At the PET-OMAD-S (machine-learned potential) level, the hafnium tungsten silicide HfW$_{3}$Si$_{8}$ (Cmmm, orthorhombic) shows a volume of 13.9 Å^3/atom. According to rev-vdW-DF2, AlB$_{5}$P$_{6}$ (Amm2, orthorhombic) has a volume of 17.0 Å^3/atom. At the PET-MAD-S 1.6 (machine-learned potential) level, GeSi$_{9}$C$_{4}$ (Cm, monoclinic) ((100) biaxial strain, ε = +0.5%) shows a volume of 14.1 Å^3/atom. At the MACE-MPA-0 (machine-learned potential) level, IrCu intermetallic (R$\bar{3}$m, rhombohedral) shows a volume of 13.4 Å^3/atom.